DFT results

Task: estimate the r²SCAN+rVV10 result for a neutral Fe vacancy in Ta3W2Fe in P4/mmm (24-atom cell, from the pure elements).
Answer: E_f 2.4 eV

Q: What does rev-vdW-DF2 give for Ge-site Sb (Sb_{Ge}) (site 1 of 5) in SnSi6C2Ge5 in P1, #1 (1 out of 10)?
A: The D(E) averaged from about 0.4 eV below to about 0.4 eV above E_F is 0.139 states/eV per atom.

Task: estimate the DFT (r2SCAN) result for a (001)-oriented film of SrCa4Au2 (≈8-Å-thick layer with the outermost Ca substituted by Ba, indices in the ordered crystal's lattice basis).
Answer: D(E) averaged from about 0.2 eV below to about 0.2 eV above E_F 0.794 states/eV per atom

Task: estimate the r²SCAN+SOC result for N-site As (As_{N}) (site 4 of 4) in Ga5Al2N7 in Imm2, #44 (x_As = 2.86%).
Answer: computed largest spacing between adjacent energy levels near the Fermi level 2.074 eV and computed energy gap between occupied and unoccupied states 2.074 eV

Q: What does PBE0 give for a neutral H interstitial (H_{i}) in Ga3NPAs in P3m1, #156 (48-atom host supercell) (remark: doubtful)?
A: The total magnetization of the cell is 0.000 Bohr magnetons and the maximum atom-resolved spin moment is 0.000 Bohr magnetons.

Task: estimate the DFT (r2SCAN) result for a neutral Ge antisite on the Si site (Ge_{Si}) (3-fold site) in Si8C7Ge in F-43m, #216 (64-atom host supercell).
Answer: average outward displacement of the defect's nearest neighbors 0.072 angstrom and maximum displacement of a host atom from its unrelaxed position 0.072 angstrom

Q: What does PET-OMAD-S+D3(BJ) (machine-learned potential) give for an ultrathin sheet of Hf2SSe3 in Pmn21, #31 (1 ML)?
A: The cleavage energy is 0.6 J/m2.

Task: estimate the r²SCAN+D3(BJ)-ATM result for Mg-site Pt (Pt_{Mg}) (site 2 of 2) in Mg2SiO4 in P-3m1, #164 (1 out of 12).
Answer: total magnetization of the cell 2 Bohr magnetons and maximum atom-resolved spin moment 1.297 Bohr magnetons

Q: What does DFT-PBEsol give for Ba4BiI5 (100) in Immm, #71 (7.7 Å thick)?
A: The work function is 3.2 eV.

Q: What does hybrid DFT (HSE06) give for a neutral In antisite on the Sc site (In_{Sc}) (site 2 of 2) in Sc2InN3 in C2/c, #15 (36-atom host supercell)?
A: The computed largest spacing between adjacent energy levels near the Fermi level is 2.694 eV and the computed energy gap between occupied and unoccupied states is 2.694 eV.

Task: estimate the HSE06+D3 result for an ultrathin sheet of BiInSb2Se6 in Cm, #8 (2-layer).
Answer: electron band mass 0.15 m0

Q: What does DFT (r2SCAN) give for a (110)-oriented film of Cs2LiFeCl6 (thickness ≈ 14 Å) (remark: not the ground state)?
A: The maximum atom-resolved spin moment is 4.046 Bohr magnetons.

Task: estimate the r²SCAN+rVV10 result for La2CrAl3 (10-10) in P63/mmc, #194 (14.8 Å thick) (remark: doubtful: it includes the strain energy of another functional's geometry).
Answer: specific surface energy 1.2 J/m2

Task: estimate the DFT-PBEsol result for ZnSnO3 (010) in Pnc2, #30 (3.9 Å thick).
Answer: E_vac − E_CBM 5.5 eV

Q: What does r²SCAN+D4 give for the (110) surface of LaCu2F6 in C2/m (7.4 Å film)?
A: The net magnetic moment μ is 0.1 Bohr magnetons per atom.

Q: What does SevenNet-0 (machine-learned potential) give for Ti4MoC5 in R-3m, #166?
A: The bulk elastic modulus is 275 GPa.

Task: estimate the DFT (r2SCAN) result for a neutral W-site vacancy (V_{W}) in W2Mo5 in I4/mmm, #139 (35-atom host supercell).
Answer: average outward displacement of the defect's nearest neighbors -0.013 angstrom and maximum displacement of a host atom from its unrelaxed position 0.026 angstrom

Task: estimate the hybrid DFT (HSE06) result for HfIrSn (110) in F-43m, #216 (8.9 Å thick) (remark: doubtful: it includes the strain energy of another functional's geometry).
Answer: specific surface energy 1.7 J/m2

Q: What does hybrid DFT (HSE06) give for the (11-20) surface of NiSiP2 in P3m1 (6.9 Å film)?
A: The computed bandgap energy is 0.0 eV.

Q: What does DFT (r2SCAN) give for BaCuBSe3 in C2/m, #12?
A: The V/N is 25 A^3/atom.

Task: estimate the HISS+SOC result for the (100) surface of Na2TlPO4 in I-42m (8.4 Å film).
Answer: ionisation energy 7.0 eV

Task: estimate the DFT-PBEsol result for Na2ThAs2 (10-11) in P-3m1, #164 (6.9 Å thick).
Answer: specific surface energy 1.2 J/m2

Task: estimate the DFT (r2SCAN) result for Au2GaSn2 (010) in Cmc21, #36 (13.0 Å thick).
Answer: mean NN distance 2.694 angstrom, separation of the film's two opposite outermost atomic planes 10.48 angstrom and shortest interatomic distance 2.528 angstrom

Q: What does DFT-PBEsol give for Sb-site Sn (Sn_{Sb}) (site 3 of 3) in Mo2Sb3 in C2/m, #12 (1 out of 18)?
A: The substitutional energy is 0.0 eV.

Q: What does r²SCAN+D3(BJ) give for a neutral Ti antisite on the Sn site (Ti_{Sn}) in TiSnS4 in P-3m1, #164 (36-atom host supercell)?
A: The computed largest spacing between adjacent energy levels near the Fermi level is 0.223 eV and the computed energy gap between occupied and unoccupied states is 0.223 eV.

Task: estimate the r²SCAN+D3(BJ)+SOC result for P-site Sb (Sb_{P}) in BaInP in Pnma, #62 (1 out of 8) (remark: doubtful: it includes the strain energy of another functional's geometry).
Answer: substitutional energy 0.4 eV

Task: estimate the HISS result for Ag2HgGeSe3Te in Cm, #8.
Answer: computed largest spacing between adjacent energy levels near the Fermi level 0.697 eV and computed energy gap between occupied and unoccupied states 0.697 eV

Task: estimate the DSH result for a neutral Cd-site vacancy (V_{Cd}) (site 2 of 6) in Cd6SeTe5 in P3m1, #156 (36-atom host supercell).
Answer: computed largest spacing between adjacent energy levels near the Fermi level 0.684 eV and computed energy gap between occupied and unoccupied states 0.000 eV

Task: estimate the DFT-PBEsol result for PdGa (001) in P213, #198 (9.8 Å thick).
Answer: work function 4.5 eV

Q: What does hybrid DFT (HSE06) give for Ca6Zn5Sn in Immm, #71?
A: The formation enthalpy is -0.3 eV per atom.

Task: estimate the DFT (r2SCAN) result for NbSi2 in P3112, #151.
Answer: a 4.796 angstrom and unit-cell parameter c 6.579 angstrom

Q: What does DFT (r2SCAN) give for a neutral B-site vacancy (V_{B}) in MnCo3B2 in Fmm2, #42 (36-atom host supercell)?
A: The D(E) averaged from about 0.4 eV below to about 0.4 eV above E_F is 0.628 states/eV per atom, the spin polarisation of the electronic states near the Fermi level is -24.59 %, the total magnetization of the cell is 39.93 Bohr magnetons and the maximum atom-resolved spin moment is 3.081 Bohr magnetons.